Formula  Case  Functional  WBI(Sn–NH3)  Minimum Sn–OH Wiberg bond order  Highest Wiberg bond index (WBI) between Sn and a hydroxide ligand  WBI for the Sn–O_water bond
aqueous [Sn(NH3)(OH)4(H2O)]  distorted octahedral, singlet  ωB97M-V/SMD//B3LYP-D4 with no outer waters  0.39  0.57  0.58  0.24